Simulation summary

Boltzmann equation in the hybrid HSE06, with Al's mass set to 69.7 run on CuAu-ordered GaAlN2 (P-4m2), temperature: 300, grain: 20, mass of: Al, mass: 69.7 finished: off-diagonal share of the phonon thermal conductivity at room temperature in an HSE06 BTE calculation with the mass of one atomic species changed = 0.02 %, proportion of heat-carrying phonon scattering due to 4-phonon interactions at room temperature (Peierls-Boltzmann equation, HSE06 hybrid functional, one element assigned a different mass) = 5.7 %, median mean free path for heat conduction at room temperature from the phonon Boltzmann equation with HSE06 and a modified mass for one element = 238.1 nm, a-axis lattice thermal conductivity at room temperature (BTE, HSE06, atomic mass of one element modified) = 235.20 W/mK, κL along b at room temperature (BTE, HSE06, one element's mass modified) = 235.20 W/mK, c-axis lattice thermal conductivity κl at room temperature from Boltzmann transport with the HSE06 hybrid functional and a modified mass for one element = 221.25 W/mK
r2SCAN meta-GGA run on Ca2HgAsP (Cmc21) finished: bulk modulus K = 47 GPa
DFT (PBEsol) run on ZrTi3N3 (Cm) finished: modulus of elasticity in shear = 130 GPa, Young's modulus of elasticity = 327 GPa
r2SCAN meta-GGA run on Ca4GeSi3N8 (P-4), (102) surface finished: surface energy σ = 1.80 J/m2
strained cells' levels (r²SCAN, without spin-orbit coupling) run on CuSbTe2 (P3m1) finished: hole deformation potential = 2.9 eV
r²SCAN+rVV10 run on VSi2N4 (P63/mmc) finished: ΔHf = -1.22 eV per atom
r²SCAN+rVV10 run on Ca2CdSb2 (Cmc21) finished: magnetic moment per atom = 0.00 μ_B/atom
r²SCAN+U run on AlV(BO3)2 (R-3) finished: ΔHf = -2.84 eV per atom
r2SCAN meta-GGA run on Mg2MnCu3Sb3 (Imm2) finished: bulk modulus K = 78 GPa
AMSET without the carriers' screening of phonons (r²SCAN's bands fitted to HSE06's, with spin-orbit coupling) run on AlSb (aluminum antimonide) (P63mc) finished: relative contribution of polar optical phonons to electron scattering in the pure crystal at 900 K = 64 %, ratio of the maximum n-type power factor along the best axis to the worst-axis power factor at the same carrier concentration (AMSET, 900 K) = 2.7, maximum n-type power factor along the best axis at 900 K (AMSET) = 150.2 μW/(cm K²), electron conductivity σn at 900 K (10¹⁹ electrons/cm³, AMSET) = 105 S/cm, electron mobility at n = 10¹⁹ cm⁻³ and 900 K (AMSET) = 66 cm²/Vs
r2SCAN meta-GGA run on Ba2Th3N4 (P-3m1) finished: average volume per atom = 22.1 Å³ per atom
r2SCAN meta-GGA run on TlBaLaSc2Se2S4 (Cmmm), (100) surface finished: surface energy σ = 0.24 J/m2
r2SCAN meta-GGA run on FeTe2 (iron ditelluride) (Pa-3) finished: bulk modulus K = 36 GPa
r2SCAN meta-GGA run on Ca2(BO3)Cl (P21/c) finished: ΔHf = -3.08 eV per atom
HSE06 hybrid DFT run on MgBeSiS4 (I-4) finished: calculated direct gap Eg^dir = 4.31 eV
r2SCAN meta-GGA run on Y4GaS3 (I4/mmm), (001) surface finished: surface energy σ = 0.80 J/m2
r²SCAN with the coupling to phonons run on Ti6Ru6AsP5 (P-62m), spin-orbit: if heavy finished: linear specific heat coefficient γel (r2SCAN, incl. any SOC correction) = 171.05 mJ/(mol K²)
HSE06 hybrid DFT run on Na2AgAuO4 (P2/m), temperature: 300 finished: c-axis lattice thermal conductivity at room temperature from the Boltzmann transport equation with HSE06 = 3.66 W/mK
r2SCAN meta-GGA run on Ca2Mn3O8 (R-3m), temperature: 300 finished: proportion of heat-carrying phonon scattering due to four-phonon interactions in an r2SCAN BTE calculation at room temperature = 2.2 %, phonon mean-free-path at a normalised accumulated thermal conductivity of 0.5 at room temperature (Peierls–Boltzmann equation, r²SCAN) = 49.8 nm
Boltzmann equation in r²SCAN+rVV10, with Cs's mass set to 39.1 run on CsVW2S6 (P-62m), temperature: 300, mass of: Cs, mass: 39.1 finished: Tr(κph)/3 at room temperature from the phonon Boltzmann equation at the r2SCAN level, with one atomic species assigned a different mass = 9.18 W/mK, largest principal value of the r2SCAN BTE lattice thermal conductivity tensor at room temperature with the mass of one element artificially altered = 13.10 W/mK, smallest principal component of the lattice thermal conductivity tensor at room temperature from the Boltzmann transport equation with r²SCAN and a modified mass for one element = 1.33 W/mK, ratio of κph along the most conductive direction to that along the least conductive at room temperature with one element assigned a different mass (Boltzmann transport, r²SCAN meta-GGA) = 9.82, mean phonon thermal conductivity of the isotopically pure crystal at room temperature from the Boltzmann transport equation in r2SCAN, with the mass of one element altered = 9.32 W/mK, mean fractional linewidth ⟨Γ/ω⟩ at room temperature from the phonon BTE (r2SCAN, one element assigned a different mass) = 0.56 %
r2SCAN meta-GGA run on Y2CS (R-3m) finished: magnetic moment per atom = 0.00 μ_B/atom
r2SCAN meta-GGA run on Li4ZrGa6Al9 (R-3m) finished: modulus of elasticity in shear = 46 GPa, Young's modulus of elasticity = 115 GPa
r2SCAN meta-GGA run on Sc4Zr2Si6O19N2 (C2/m) finished: calculated bandgap = 3.11 eV
phonons alone in r²SCAN, at 300 K run on CoBe4Al (P-6m2), spin-orbit: if heavy finished: resistivity due to electron-phonon scattering at room temperature = 17.57 μΩ·cm, electron mean free path λ at room temperature (r2SCAN, with any SOC correction) = 42.4 nm